When a random solid solution of V2.25Ti0.75O5 (No. 2) is calculated with r2SCAN+U (remark: The cell didn't keep the structure that is given, since the atoms of one kind of site moved 0.08 Å together, so its values are those of a distorted form), the formation energy is -2.73 eV/atom.
We ran DFT-r2SCAN on Sc2(SeO3)2(SeO4) (No. 14) and found that its formation energy is -1.84 eV/atom.
When a random solid solution of HfN1−xCx (x = 0.267) (No. 225) is calculated with DFT-r2SCAN, the formation energy is -1.72 eV/atom.
We ran r2SCAN+rVV10 on BaSrCa2S4 (No. 74) and found that its formation energy is -2.44 eV/atom.
When MgBeSn2As4 (I-4) is calculated with r2SCAN+rVV10, the formation energy is -0.30 eV/atom.
When 2H-copper aluminum dioxide is calculated with DFT-r2SCAN, the formation energy is -2.29 eV/atom.
We ran DFT-r2SCAN on alpha-niobium(IV) oxide (No. 88) and found that its formation energy is -2.79 eV/atom. In experiments on NbO2 (I41/a), the formation enthalpy is -796.2 kJ/mol (298 K).
When a random solid solution of LaScxPd1−xO3 (x = 0.75) (No. 62) is calculated with DFT-r2SCAN, the formation energy is -3.40 eV/atom.
When a random solid solution of HfxCr1−xN (x = 0.25) (No. 225) is calculated with DFT-r2SCAN, the formation energy is -1.07 eV/atom.
When a random solid solution of AlNbxTa1−xO4 (x = 0.5) (No. 12) is calculated with DFT-r2SCAN, the formation energy is -3.15 eV/atom.
We ran r2SCAN+rVV10 on a random alloy of Pb0.733Ag0.267Se (Fm-3m) and found that its formation energy is -0.46 eV/atom.
When AgBiP2S6 (No. 2) is calculated with r2SCAN+rVV10, the formation energy is -0.35 eV/atom.
When GaTi8N4 (No. 87) is calculated with DFT-r2SCAN, the formation energy is -1.38 eV/atom.
When 6H-perovskite Ba3BiRu2O9 is calculated with DFT-r2SCAN, the formation energy is -2.04 eV/atom.
When a random solid solution of CaxSr1−xO (x = 0.892) (No. 225) is calculated with DFT-r2SCAN, the formation energy is -3.18 eV/atom.
We ran DFT-r2SCAN on a random alloy of Nb1.875Bi0.125O5 (C2/c) and found that its formation energy is -2.75 eV/atom.
When a random solid solution of GdxY1−xVO3 (x = 0.5) (No. 62) is calculated with r2SCAN+U, the formation energy is -3.26 eV/atom.
We ran r2SCAN+rVV10 on CsAg3Se2 (C2/m) and found that its formation energy is -0.53 eV/atom.
When MnP-type ruthenium monophosphide is calculated with DFT-r2SCAN, the formation energy is -0.63 eV/atom.
We ran r2SCAN+rVV10 on Li2PdCl5 (No. 63) and found that its formation energy is -1.37 eV/atom.
We ran DFT-r2SCAN on lacunar spinel GaTa4Se8 and found that its formation energy is -0.88 eV/atom.
When BaSr2Ir (No. 8) is calculated with r2SCAN+rVV10, the formation energy is -0.12 eV/atom.
We ran r2SCAN+rVV10 on C7H11MnN2O4P (P21) and found that its formation energy is -0.59 eV/atom.
When a random solid solution of GaxFe1−xAs (x = 0.875) (No. 216) is calculated with DFT-r2SCAN (remark: HSE06's gap comes out narrower than the semilocal one, so one of them is wrong), the formation energy is -0.36 eV/atom.